Calculated properties

r²SCAN+rVV10 predicts that monoclinic Li2Cr2O7 (C2/m) has a magnetic moment of 0.00 μ_B/atom.
r²SCAN+U predicts that monoclinic Ni9Rh2O12 (C2/m) has a mean atomic volume of 9.7 Å3/atom.